First-principles data

Q: What does LAK on r2SCAN geometries give for an O atom (bonded to 4 In; 2.62 Å from the defect) at interstitial H (charge -1; as H on metal; nearest metals In at 1.9 Å, In at 1.9 Å, In at 3.1 Å, In at 3.3 Å and Zn at 3.4 Å) in amorphous In-Zn oxide (In:Zn = 5:1) (remark: such values missed their lab check; a learned potential made the glass; usually not the lowest form at this charge)?
A: The ¹⁷O C_Q is -1.85 MHz.

Q: What does HSE06 on r2SCAN geometries give for an O atom (bonded to 1 In, 1 Ga and 1 Zn at 1.82 to 2.13 Å) in In-Ga-Zn oxide (amorphous, 2:1:3 metal atomic ratio) (quenched sample no. 5, free of defects) (remark: such values missed their lab check; a learned potential made the glass)?
A: The ¹⁷O C_Q is 4.43 MHz.

Q: What does HSE06 on r2SCAN geometries give for an O atom (bonded to 2 In and 1 Ga at 1.79 to 2.17 Å) in amorphous In-Ga mixed oxide with a molar In-to-Ga ratio of 1:1 (quenched sample no. 7, free of defects) (remark: such values missed their lab check; a learned potential made the glass)?
A: The ¹⁷O C_Q is 5.69 MHz.

Task: estimate the HSE06 on r2SCAN geometries result for an O atom (bonded to 1 Ga and 2 Zn; 1.68 Å from the defect) at interstitial H (charge -1; as a hydroxyl; nearest metals Ga at 2.4 Å, Zn at 2.5 Å, Ga at 2.8 Å, In at 2.8 Å and Zn at 3.0 Å) in In-Ga-Zn oxide (amorphous, 1:4:1 metal atomic ratio) (remark: such values missed their lab check; a learned potential made the glass; metals trap two of the electrons, and in HSE06 such forms are almost never as stable as charge +1).
Answer: ¹⁷O C_Q -2.65 MHz

Task: estimate the HSE06 on r2SCAN geometries result for an O atom (bonded to 2 In and 2 Zn; 3.30 Å from the defect) at an O vacancy (charge 0; the missing O was bonded to 1 In and 2 Zn; nearest metals Zn at 1.6 Å, Zn at 1.6 Å, In at 1.9 Å, Zn at 3.3 Å and Zn at 3.4 Å) in amorphous In-Zn mixed oxide with a molar In-to-Zn ratio of 1:2 (remark: such values missed their lab check; a learned potential made the glass).
Answer: ¹⁷O C_Q -2.87 MHz

Q: What does HSE06 on r2SCAN geometries give for an O atom (bonded to 3 Ga; 3.82 Å from the defect) at interstitial H (charge +1; as a hydroxyl; nearest metals Ga at 2.4 Å, Ga at 2.4 Å, Ga at 3.0 Å, Ga at 3.1 Å and In at 3.4 Å) in amorphous In-Ga mixed oxide with a molar In-to-Ga ratio of 1:2 (remark: such values missed their lab check; a learned potential made the glass)?
A: The ¹⁷O C_Q is 6.20 MHz.

Task: estimate the r²SCAN result for an O atom (bonded to 1 In and 3 Zn; 3.35 Å from the defect) at interstitial H (charge -1; as a hydroxyl; nearest metals Zn at 2.3 Å, Ga at 2.6 Å, In at 2.7 Å, In at 2.7 Å and In at 2.8 Å) in In-Ga-Zn oxide (amorphous, 1:2:1 metal atomic ratio) (remark: such values missed their lab check; a learned potential made the glass; metals trap two of the electrons, and in HSE06 such forms are almost never as stable as charge +1; includes a lasting rearrangement of the glass).
Answer: ¹⁷O C_Q -1.89 MHz and EFG asymmetry parameter η 0.63

Q: What does r²SCAN give for an O atom (bonded to 3 Ga; 2.05 Å from the defect) at an O vacancy holding two H (charge 0; as two H on metals; the missing O was bonded to 3 Ga; nearest metals Ga at 1.7 Å, Ga at 1.9 Å, Ga at 2.1 Å, Zn at 2.9 Å and Ga at 3.0 Å) in amorphous Ga-Zn mixed oxide with a molar Ga-to-Zn ratio of 5:1 (remark: such values missed their lab check; a learned potential made the glass)?
A: The ¹⁷O C_Q is 5.53 MHz and the EFG asymmetry parameter η is 0.48.

Q: What does HSE06 on r2SCAN geometries give for an O atom (neighbours Zn at 1.97 Å (which has 3 O), Zn at 1.98 Å (4 O), Zn at 1.98 Å (3 O), Zn at 1.98 Å (4 O); 2.65 Å from the defect) at an O vacancy (charge 0; the missing O was bonded to 4 Zn; nearest metals Zn at 1.5 Å, Zn at 1.8 Å, Zn at 1.9 Å, Zn at 2.5 Å and Zn at 3.3 Å) in amorphous Ga-Zn mixed oxide with a molar Ga-to-Zn ratio of 1:5 (remark: such values missed their lab check; a learned potential made the glass)?
A: The ¹⁷O C_Q is -3.79 MHz and the EFG asymmetry parameter η is 0.69.

Task: estimate the HSE06 on r2SCAN geometries result for an O atom (bonded to 2 In and 1 Ga at 1.83 to 2.20 Å) in In-Ga-Zn oxide (amorphous, 3:2:1 metal atomic ratio) (quenched sample no. 3, free of defects) (remark: such values missed their lab check; a learned potential made the glass).
Answer: ¹⁷O C_Q 4.08 MHz

Task: estimate the HSE06 on r2SCAN geometries result for an O atom (bonded to 3 Ga at 1.85 to 2.04 Å) in amorphous In-Ga oxide (In:Ga = 1:5) (defect-free, quenched sample 5) (remark: such values missed their lab check; a learned potential made the glass).
Answer: ¹⁷O C_Q 5.85 MHz

Task: estimate the HSE06 on r2SCAN geometries result for an O atom (neighbours Zn at 1.96 Å (which has 5 O), Zn at 1.99 Å (4 O), Zn at 2.01 Å (4 O), In at 2.08 Å (4 O); 2.57 Å from the defect) at an O vacancy holding one H (charge -1; as H on metal; the missing O was bonded to 2 In and 1 Zn; nearest metals In at 1.7 Å, Zn at 1.8 Å, In at 2.6 Å, Zn at 2.8 Å and In at 3.0 Å) in amorphous In-Zn mixed oxide with a molar In-to-Zn ratio of 1:5 (remark: such values missed their lab check; a learned potential made the glass; it may ionize in a larger cell; metals trap two of the electrons, and in HSE06 such forms are almost never as stable as charge +1).
Answer: ¹⁷O C_Q 1.26 MHz and EFG asymmetry parameter η 0.32

Q: What does HSE06 on r2SCAN geometries give for an O atom (bonded to 2 Ga and 1 Zn; 3.26 Å from the defect) at an O vacancy with one H 3.0 Å away (charge -1; as H on metal; the missing O was bonded to 2 Ga and 2 Zn; the metals nearest to the vacant site are Ga at 1.1 Å, Ga at 1.7 Å, Zn at 2.5 Å, Ga at 3.2 Å and Zn at 3.4 Å) in amorphous Ga-Zn oxide (Ga:Zn = 2:1) (remark: such values missed their lab check; a learned potential made the glass; metals trap two of the electrons; includes a lasting rearrangement of the glass)?
A: The ¹⁷O C_Q is 6.29 MHz.

Task: estimate the LAK on r2SCAN geometries result for an O atom (bonded to 2 In and 1 Ga; 3.18 Å from the defect) at an O vacancy (charge +2; the missing O was bonded to 4 In; nearest metals In at 2.2 Å, In at 2.6 Å, In at 2.7 Å, In at 3.1 Å and In at 3.6 Å) in In-Ga-Zn oxide (amorphous, 3:1:1 metal atomic ratio) (remark: such values missed their lab check; a learned potential made the glass).
Answer: ¹⁷O C_Q 4.74 MHz

Task: estimate the LAK on r2SCAN geometries result for an O atom (bonded to 3 In and 1 Zn; 3.06 Å from the defect) at an O vacancy holding one H (charge -1; as H on metal; the missing O was bonded to 1 In and 2 Ga; nearest metals In at 1.8 Å, Ga at 1.8 Å, Ga at 2.4 Å, Zn at 2.8 Å and In at 2.9 Å) in In-Ga-Zn oxide (amorphous, 2:3:1 metal atomic ratio) (remark: such values missed their lab check; a learned potential made the glass; metals trap two of the electrons, and in HSE06 such forms are almost never as stable as charge +1).
Answer: ¹⁷O C_Q -1.51 MHz

Task: estimate the HSE06 on r2SCAN geometries result for an O atom (bonded to 1 In and 2 Ga at 1.86 to 2.24 Å) in amorphous In-Ga oxide (In:Ga = 3:1) (defect-free, quenched sample 6) (remark: such values missed their lab check; a learned potential made the glass).
Answer: ¹⁷O C_Q 3.92 MHz

Q: What does r²SCAN give for an O atom (bonded to 1 Ga and 3 Zn; 3.20 Å from the defect) at an O vacancy with one H 3.7 Å away (charge -1; as H on metal; the missing O was bonded to 1 In and 2 Zn; the metals nearest to the vacant site are In at 1.7 Å, Zn at 1.8 Å, Zn at 1.9 Å, Zn at 2.5 Å and Zn at 3.2 Å) in low-density non-crystalline InGaZnO4 (mass density 5.24 g/cm³) (remark: such values missed their lab check; a learned potential made the glass; metals trap two of the electrons, and in HSE06 such forms are almost never as stable as charge +1)?
A: The ¹⁷O C_Q is -2.72 MHz and the EFG asymmetry parameter η is 0.57.

Task: estimate the HSE06 on r2SCAN geometries result for an O atom (bonded to 1 Ga and 3 Zn at 1.93 to 2.16 Å) in amorphous Ga-Zn oxide (Ga:Zn = 1:1) (defect-free, quenched sample 8) (remark: such values missed their lab check; a learned potential made the glass).
Answer: ¹⁷O C_Q 4.55 MHz

Task: estimate the r²SCAN result for an O atom (bonded to 3 In and 1 Ga; 2.50 Å from the defect) at an O vacancy holding two H (charge 0; as two H on metals; the missing O was bonded to 4 In; nearest metals In at 2.2 Å, In at 2.2 Å, In at 2.3 Å, In at 2.4 Å and Ga at 3.7 Å) in amorphous In-Ga mixed oxide with a molar In-to-Ga ratio of 2:1 (remark: such values missed their lab check; a learned potential made the glass).
Answer: ¹⁷O C_Q -2.29 MHz and EFG asymmetry parameter η 0.85

Task: estimate the r²SCAN result for an O atom (bonded to 1 In, 1 Ga and 1 Zn; 2.93 Å from the defect) at an O vacancy holding one H (charge +1; as H on metal; the missing O was bonded to 3 In; nearest metals In at 2.1 Å, In at 2.3 Å, In at 2.5 Å, Zn at 3.4 Å and In at 3.5 Å) in In-Ga-Zn oxide (amorphous, 5:1:6 metal atomic ratio) (remark: such values missed their lab check; a learned potential made the glass).
Answer: ¹⁷O C_Q 3.95 MHz and EFG asymmetry parameter η 0.26

Q: What does HSE06 on r2SCAN geometries give for an O atom (bonded to 3 In at 2.04 to 2.18 Å) in In2O3 in the amorphous state (quenched sample no. 7, free of defects) (remark: such values missed their lab check; a learned potential made the glass)?
A: The ¹⁷O C_Q is 4.56 MHz.

Q: What does LAK on r2SCAN geometries give for an O atom (bonded to 4 Zn; 2.96 Å from the defect) at interstitial H (charge +1; as a hydroxyl; nearest metals Zn at 2.3 Å, Zn at 2.5 Å, In at 2.8 Å, In at 2.8 Å and In at 3.0 Å) in amorphous In-Zn mixed oxide with a molar In-to-Zn ratio of 1:3 (remark: such values missed their lab check; a learned potential made the glass; includes a lasting rearrangement of the glass)?
A: The ¹⁷O C_Q is -2.56 MHz.

Q: What does r²SCAN give for an O atom (bonded to 1 In, 2 Ga and 1 Zn; 3.85 Å from the defect) at interstitial H (charge -1; as a hydroxyl; nearest metals Zn at 2.4 Å, In at 2.6 Å, In at 2.7 Å, In at 3.0 Å and In at 3.3 Å) in In-Ga-Zn oxide (amorphous, 4:1:1 metal atomic ratio) (remark: such values missed their lab check; a learned potential made the glass; metals trap two of the electrons, and in HSE06 such forms are almost never as stable as charge +1; includes a lasting rearrangement of the glass)?
A: The ¹⁷O C_Q is 3.21 MHz and the EFG asymmetry parameter η is 0.70.

Q: What does r²SCAN give for an O atom (bonded to 3 Ga; 3.70 Å from the defect) at interstitial H (charge -1; as H on metal; nearest metals Ga at 1.5 Å, Ga at 2.6 Å, Ga at 2.6 Å, Ga at 2.7 Å and Ga at 3.4 Å) in Ga2O3 in the amorphous state (remark: such values missed their lab check; a learned potential made the glass; usually not the lowest form at this charge)?
A: The ¹⁷O C_Q is 4.51 MHz and the EFG asymmetry parameter η is 0.62.

Q: What does HSE06 on r2SCAN geometries give for an O atom (bonded to 1 In, 1 Ga and 2 Zn at 1.90 to 2.46 Å) in In-Ga-Zn oxide (amorphous, 2:1:2 metal atomic ratio) (quenched sample no. 7, free of defects) (remark: such values missed their lab check; a learned potential made the glass)?
A: The ¹⁷O C_Q is 4.75 MHz.

Q: What does HSE06 on r2SCAN geometries give for an O atom (bonded to 3 In and 1 Zn; 3.17 Å from the defect) at interstitial H (charge -1; as H on metal; nearest metals In at 1.9 Å, In at 1.9 Å, In at 2.5 Å, In at 3.1 Å and In at 3.4 Å) in amorphous In-Zn oxide (In:Zn = 2:1) (remark: such values missed their lab check; a learned potential made the glass; the structure isn't a minimum in HSE06; usually not the lowest form at this charge; includes a lasting rearrangement of the glass; the sign means little, as η is near 1)?
A: The ¹⁷O C_Q is 3.42 MHz.

Task: estimate the r²SCAN result for an O atom (bonded to 3 In and 1 Ga; 2.51 Å from the defect) at an O vacancy with one H 2.5 Å away (charge -1; as H on metal; the missing O was bonded to 2 In and 1 Ga; the metals nearest to the vacant site are In at 1.4 Å, Ga at 1.6 Å, In at 2.2 Å, In at 3.2 Å and In at 3.5 Å) in In-Ga-Zn oxide (amorphous, 10:1:1 metal atomic ratio) (remark: such values missed their lab check; a learned potential made the glass; metals trap two of the electrons, and in HSE06 such forms are almost never as stable as charge +1; the sign means little, as η is near 1).
Answer: ¹⁷O C_Q -2.66 MHz and EFG asymmetry parameter η 0.90

Task: estimate the HSE06 on r2SCAN geometries result for an O atom (bonded to 1 Ga and 3 Zn; 2.82 Å from the defect) (the lower in coupling of 2 such) at an O vacancy (charge 0; the missing O was bonded to 4 Zn; nearest metals Zn at 1.5 Å, Zn at 1.6 Å, Zn at 1.9 Å, Zn at 2.2 Å and Zn at 3.1 Å) in amorphous Ga-Zn mixed oxide with a molar Ga-to-Zn ratio of 1:2 (remark: such values missed their lab check; a learned potential made the glass).
Answer: ¹⁷O C_Q -3.43 MHz

Task: estimate the HSE06 on r2SCAN geometries result for an O atom (bonded to 2 Ga and 1 Zn; 3.08 Å from the defect) (the higher in coupling of 2 such) at an O vacancy (charge +2; the missing O was bonded to 1 Ga and 3 Zn; nearest metals Ga at 2.0 Å, Zn at 2.1 Å, Zn at 2.7 Å, Zn at 2.8 Å and Ga at 3.4 Å) in In-Ga-Zn oxide (amorphous, 1:3:6 metal atomic ratio) (remark: such values missed their lab check; a learned potential made the glass).
Answer: ¹⁷O C_Q 5.82 MHz